Compound  System  Theory  Remark  BE(Mg 2p3/2) relative to E$_{vac}$ of the surface prior to adsorption (single-line experimental calibration) [eV]
clean (100) surface of MgO  surface Mg atom (bonded to 5 O, and to F of the adsorbate; level with the adsorbate-free surface's top heavy atom; one of 4 alike) beside intact adsorbed SiF4, areal coverage of 0.71 per square nanometer  PBEsol ΔSCF on r2SCAN+rVV10 geometries  its lab check passed, but had no case like this; its calibration, in a metal, may not carry over  53.96